Computed values

## In2TeO6 in P321
r2SCAN+rVV10 results
average volume per atom: 12.2 Å^3/atom

## ordered Mg0.25Zn0.75Te in No. 121, temperature: 300, mass of: Mg, mass: 65.4
Boltzmann equation in r2SCAN, with Mg's mass set to 65.4 results
orientation-averaged phonon thermal conductivity at room temperature from the Boltzmann transport equation using r²SCAN and a modified mass for one element: 11.74 W/(m K)
largest principal value of the r2SCAN BTE lattice thermal conductivity tensor at room temperature with the mass of one element artificially altered: 11.91 W/(m K)
lattice thermal conductivity along the least conductive direction at room temperature (BTE, r2SCAN, one element's atomic mass modified): 11.41 W/(m K)
ratio of maximum to minimum directional lattice thermal conductivity at room temperature from the Boltzmann transport equation with r2SCAN and an altered atomic mass for one element: 1.04
κ_lat (avg., isotopically pure, 300 K, r2SCAN-BTE, mass of one element modified): 12.05 W/(m K)
mean phonon Γ/ω at room temperature (r2SCAN BTE, atomic mass of one species altered): 1.00 %

## SrTiB2O6(10-14) in No. 148
DFT-r2SCAN results
ionization energy: 6.51 eV

## V3GeN in Cmcm
DFT-PBEsol results
heat of formation: -0.84 eV/atom